Simulation summary

Within r2SCAN with HSE06 band edges, interstitial Zn in cubic Y2O3 (space group No. 206) (at the chemical-potential limit giving the lowest formation energy, Δμ(Zn) = 0 eV (elemental reference)) (remark: a lower state may be missing; not checked against measurements) is found to have a defect formation energy of the +2 charge state for EF at the valence band edge of -3.85 eV, a defect formation energy of the +1 charge state for EF at the valence band edge of 0.64 eV, a defect formation energy of the 0 charge state for EF at the valence band edge of 4.56 eV, a defect formation energy of the -1 charge state for EF at the valence band edge of 9.48 eV and an energy of defect formation with the Fermi level at the gap centre of 1.80 eV.
Within r2SCAN+rVV10//rev-vdW-DF2, an adlayer of atomic I on Al-terminated γ-TiAl(110) (1.37 nm² cell) (remark: not checked against measurements; the surface itself rearranges; the slab's lower magnetic state isn't used) is found to have an average formation energy per adsorbate at a coverage of 4.4 nm⁻², relative to gas-phase I2 of -1.57 eV, an average formation energy per adsorbate at a coverage of 5.1 nm⁻², relative to gas-phase I2 of -1.55 eV, an average formation energy per adsorbate at a coverage of 6.6 nm⁻², relative to gas-phase I2 of -1.57 eV and an average formation energy per adsorbate at a coverage of 7.3 nm⁻², relative to gas-phase I2 of -1.49 eV.